Crystal; Space group; Case; Theory; Remark; Result; lab value
Sc2GaAl2N5; R3m; -; PBEsol; doubtful; "lattice thermal conductivity at 300 K, averaged over x, y and z 9.857 W m⁻¹ K⁻¹; c-axis κ_lat at 300 K 6.082 W m⁻¹ K⁻¹; direction-averaged lattice contribution to the thermal conductivity at 300 K with every element isotopically pure 9.883 W m⁻¹ K⁻¹"; -
In5GaAs3Bi3; P3m1, no. 156; -; r2SCAN; "doubtful; metallic, and in good metals electrons carry most of the heat; the lattice part leaves out scattering by electrons, so may be too high"; "lattice thermal conductivity at 300 K, averaged over x, y and z 1.671 W m⁻¹ K⁻¹; κ_ph(300 K) perpendicular to the c axis 2.020 W m⁻¹ K⁻¹; direction-averaged lattice contribution to the thermal conductivity at 300 K with every element isotopically pure 1.672 W m⁻¹ K⁻¹"; -
ferroelectric LiTaO3; R3c; +1.5% biaxial strain in the (0001) plane; PET-OMat-S+D3(BJ) (machine-learned potential); -; "lattice thermal conductivity at 300 K, averaged over x, y and z 5.769 W m⁻¹ K⁻¹; κ_ph(300 K) perpendicular to the c axis 5.098 W m⁻¹ K⁻¹; c-axis κ_lat at 300 K 7.110 W m⁻¹ K⁻¹; direction-averaged lattice contribution to the thermal conductivity at 300 K with every element isotopically pure 5.781 W m⁻¹ K⁻¹"; unstrained LiTaO3 (R3c): thermal conductivity 4.2 W/(m K) (single crystal)
Al4PAs3; Pmm2, no. 25; -1.5% uniaxial strain along [001]; PET-MAD-S 1.6 (machine-learned potential); -; "lattice thermal conductivity at 300 K, averaged over x, y and z 56.80 W m⁻¹ K⁻¹; direction-averaged lattice contribution to the thermal conductivity at 300 K with every element isotopically pure 56.80 W m⁻¹ K⁻¹"; -
MgS; P42/mnm, no. 136; -; PET-OMat-S+D3(BJ) (machine-learned potential); -; "lattice thermal conductivity at 300 K, averaged over x, y and z 12.58 W m⁻¹ K⁻¹; κ_ph(300 K) perpendicular to the c axis 11.50 W m⁻¹ K⁻¹; c-axis κ_lat at 300 K 14.74 W m⁻¹ K⁻¹; direction-averaged lattice contribution to the thermal conductivity at 300 K with every element isotopically pure 12.86 W m⁻¹ K⁻¹"; -
β-Ga2O3; C2/m, no. 12; at 10 GPa; PET-OMat-S (machine-learned potential); -; "lattice thermal conductivity at 300 K, averaged over x, y and z 18.57 W m⁻¹ K⁻¹; direction-averaged lattice contribution to the thermal conductivity at 300 K with every element isotopically pure 18.81 W m⁻¹ K⁻¹"; Ga2O3 (β, C2/m) at ambient pressure: thermal conductivity 21 W/(m K)
SnGeSi6; R3m; -; PET-MAD-S 1.6 (machine-learned potential); -; "lattice thermal conductivity at 300 K, averaged over x, y and z 40.03 W m⁻¹ K⁻¹; κ_ph(300 K) perpendicular to the c axis 38.17 W m⁻¹ K⁻¹; c-axis κ_lat at 300 K 43.74 W m⁻¹ K⁻¹; direction-averaged lattice contribution to the thermal conductivity at 300 K with every element isotopically pure 44.17 W m⁻¹ K⁻¹"; -
SnGe5; P3m1, no. 156; -; PET-OMat-S (machine-learned potential); -; "lattice thermal conductivity at 300 K, averaged over x, y and z 19.36 W m⁻¹ K⁻¹; κ_ph(300 K) perpendicular to the c axis 21.10 W m⁻¹ K⁻¹; c-axis κ_lat at 300 K 15.89 W m⁻¹ K⁻¹; direction-averaged lattice contribution to the thermal conductivity at 300 K with every element isotopically pure 21.05 W m⁻¹ K⁻¹"; -
HfGeO4; P-421m, no. 113; -; PBEsol; doubtful: two programs disagree under PBEsol; "lattice thermal conductivity at 300 K, averaged over x, y and z 8.728 W m⁻¹ K⁻¹; κ_ph(300 K) perpendicular to the c axis 8.192 W m⁻¹ K⁻¹; c-axis κ_lat at 300 K 9.800 W m⁻¹ K⁻¹; direction-averaged lattice contribution to the thermal conductivity at 300 K with every element isotopically pure 8.792 W m⁻¹ K⁻¹"; -
AlB2N3; Imm2; -; PET-OMAD-S (machine-learned potential); -; "lattice thermal conductivity at 300 K, averaged over x, y and z 134.1 W m⁻¹ K⁻¹; direction-averaged lattice contribution to the thermal conductivity at 300 K with every element isotopically pure 141.9 W m⁻¹ K⁻¹"; -
3R delafossite YCuO2; -; +4.5% shear strain between [11-20] and [1-100]; PBEsol; doubtful: differences from other cells or methods may come from unequal k-meshes, smearings or other settings; "lattice thermal conductivity at 300 K, averaged over x, y and z 14.59 W m⁻¹ K⁻¹; κ_ph(300 K) perpendicular to the c axis 13.79 W m⁻¹ K⁻¹; c-axis κ_lat at 300 K 16.17 W m⁻¹ K⁻¹; direction-averaged lattice contribution to the thermal conductivity at 300 K with every element isotopically pure 14.75 W m⁻¹ K⁻¹"; -
B6P; R-3m, no. 166; -; PBEsol; -; "lattice thermal conductivity at 300 K, averaged over x, y and z 192.0 W m⁻¹ K⁻¹; κ_ph(300 K) perpendicular to the c axis 199.4 W m⁻¹ K⁻¹; c-axis κ_lat at 300 K 177.1 W m⁻¹ K⁻¹; direction-averaged lattice contribution to the thermal conductivity at 300 K with every element isotopically pure 215.7 W m⁻¹ K⁻¹"; thermal conductivity 38 W/(m K) (boron carbide type, polycrystal, 300 K), thermal conductivity 0.38 W/(cm K) (polycrystal, 298 K, impure oligocrystalline sample)